Simulation summary

According to r2SCAN+rVV10, a 2D slab of H2FeO2 has a net magnetic moment μ of 0.80 μ_B/atom. According to PET-MAD-S 1.6+D3(BJ) (machine-learned potential), Sn3S5Se (P3m1) (under 1 GPa pressure) has a volume per atom of 22.7 A^3/atom. According to DFT-PBEsol, Ca2Mg2HfScGe4 (Amm2) ((001) biaxial strain, ε = -0.8%) has a volume per atom of 20.3 A^3/atom. At the DFT-PBEsol level, willemite-II trisilicon tetranitride (I-43d) ((001) biaxial strain, ε = -1%) shows an energy relative to the unstrained structure of 2.108 meV per atom and a mean in-plane normal stress in the tension-positive convention of -3.499 GPa.